First-principles data

Within r2SCAN on r2SCAN+rVV10 geometries, a surface F atom (bonded to Hf; 0.5 Å below the adsorbate-free surface's top heavy atom) beside intact adsorbed H2O2 on F-terminated m-HfO₂(1̄11) (18.3 F nm⁻²) (coverage 0.76 × 10¹⁴ cm⁻²) (remark: the surface is metastable, as it has a lower form; a bond of the surface opens) is found to have a F Bader charge (ground state) of -0.68 e and a F Bader charge (core-hole state, incl. hole charge) of 0.05 e.